First-principles data

At the hybrid DFT (HSE06) level, a sheet of Zr2Se3S shows a calculated band gap of 1.25 eV.